Computed values

LiAu2 (P-3m1, No. 164) was studied in PET-OMat-S (machine-learned potential), where its bulk modulus equals 89 GPa.
CsPbBr3 (Pm-3m, No. 221) (constrained to the CsPbI3 lattice) was studied in MACE-MPA-0 (machine-learned potential), where its bulk modulus equals 6 GPa. Experiment gives unstrained CsPbBr3 (Pnma) a bulk modulus of 15.5 GPa.